DFT results

With rev-vdW-DF2//r2SCAN+rVV10, we obtain for the etch step (*O)3TiF + HF(g) + H2O(g) → (*O)2TiF2···*OH + H2O(g) (HF adding across the Ti-O back bond, with H2O as the proton's relay; Ti in place of the reacting Si atom) on hydroxylated (101) face of α-cristobalite (SiO2) bearing 4.9 Q³ silanols per nm² (cell area 1.63 nm²) (remark: not checked against measurements; a better way to the gas may need less) a desorption energy of the gaseous product of 0.80 eV.